HfTa$_2$C$_3$ (Cmcm), (001)-oriented surface, 4.5 Å film
functional: PBEsol
computed bandgap: 0.0 eV

V2MoO8 (Cm), sheet, 1 layer
functional: rVV10
remark: doubtful
VBM depth below vacuum: 8.5 eV

α-Ta$_2$C, (10$\bar{1}$0)-oriented surface, 13.5 Å film
functional: PBEsol
remark: doubtful: it includes the strain energy of another functional's geometry
specific surface energy: 4.0 J/m²

ordered InP$_{0.25}$As$_{0.75}$ (Cmm2), neutral interstitial In, 32-atom cell, from the pure elements
functional: PET-OMAD-S (machine-learned potential)
formation energy E$_f$: 2.2 eV

GaAl2BAs4 (Pm), neutral As vacancy (site 4 of 4), 32-atom cell
functional: r2SCAN
net magnetic moment of the simulation cell (spin only): 1 Bohr magnetons
highest spin moment of any atom: 0.181 Bohr magnetons

Fe2P (P4/nmm), Mn substituting for Fe (13-fold site), 6.25% Mn
functional: PBE
lattice parameter a: 3.460 Å
c-axis length: 5.736 Å
mean shortest interatomic distance from the doping site: 2.224 Å
change in average atomic volume: 0.244 %

ordered Hf$_{0.5}$Zr$_{0.5}$O$_2$ (P2$_1$/c), (010)-oriented surface, 4.8 Å film
functional: HSE06@PBE
computed bandgap: 6.1 eV

ordered Mg$_{0.4}$Cd$_{0.6}$O (Cm)
functional: PBEsol
avg. distance from Cd to its 4 NNs: 2.194 Å

Ga$_2$AlAs$_3$ (Imm2), (100)-oriented surface, 4.1 Å film
functional: HSE06@PBE
computed bandgap: 2.5 eV

NbWS$_3$Se (P3m1), substitutional vanadium impurity at the Nb site, 1 in 4
functional: PBE+D3(BJ)
lattice parameter a: 3.234 Å
c-axis length: 12.20 Å
mean distance between the dopant and its 6 nearest neighbours: 2.436 Å
change in average atomic volume: -1.185 %

A-type Y$_2$O$_3$ (P$\bar{3}$m1)
functional: PBE
lattice parameter a: 3.670 Å
c-axis length: 5.901 Å

2H-GaSb, (11$\bar{2}$0)-oriented surface, 10.8 Å film
functional: PBEsol
VBM depth below vacuum: 4.7 eV
expt.: GaSb (F-43m): ionisation energy = 4.8 eV (photoemission threshold)

Hf2ZrTi3N6 (P2/m), S substituting for N (next to 1 Hf, 4 Ti and 1 Zr), 16.7% S
functional: rSCAN
density of states within about 0.4 eV of the Fermi energy: 0.446 states/eV per atom

ordered Cs$_{0.5}$Rb$_{0.5}$CdBr$_3$ (Fm$\bar{3}$m)
functional: PBEsol
formation energy: -1.3 eV per atom

zinc-blende SiGe (F-43m), (110) surface, 7.9 Å film, hydrogen-capped
functional: PW91
VBM depth below vacuum: 4.7 eV

ordered Sc$_{0.25}$Ga$_{0.5}$Al$_{0.25}$N (Cm)
functional: SevenNet-l3i5 (machine-learned potential)
formation energy: -0.8 eV per atom

Ba2SrTi3O9 (P4mm), neutral Ti vacancy (site 1 of 3), 30-atom cell
functional: PBE
remark: doubtful: the moment doesn't fit the electron count, so bands are partly filled on this k-mesh
net magnetic moment of the simulation cell (spin only): 3.786 Bohr magnetons
highest spin moment of any atom: 0.459 Bohr magnetons

FeB-type MnB (Pnma), (001)-oriented surface, 4.1 Å film
functional: r2SCAN
magnetic moment per atom: 1.5 Bohr magnetons per atom

Zr$_2$TiN$_3$ (I4/mmm), (001)-oriented surface, 20.3 Å film
functional: PBE
average nearest-neighbor distance: 2.179 Å
separation of the film's two opposite outermost atomic planes: 18.02 Å
shortest interatomic distance: 2.075 Å

cubic K2SiF6 (Fm-3m), neutral H interstitial, 36-atom cell, from the pure elements
functional: PBE+D3(BJ)
remark: doubtful: it includes the strain energy of another functional's geometry
formation energy E$_f$: 2.4 eV

MoRu3 (P63/mmc)
functional: PBEsol
density of states within about 0.4 eV of the Fermi energy: 0.975 states/eV per atom

Ir2PtCu2Al3 (Cmm2), Zn substituting for Pt, 1 in 4
functional: PBE
density of states within about 0.4 eV of the Fermi energy: 0.376 states/eV per atom

PbSO3, sheet
functional: PBE
computed bandgap: 3.5 eV

CSi$_3$ (Pm), substitutional Al impurity at the Si site (site 9 of 9), 1 in 18
functional: optB86b-vdW
remark: doubtful: it includes the strain energy of another functional's geometry
substitution energy E$_{sub}$: -0.8 eV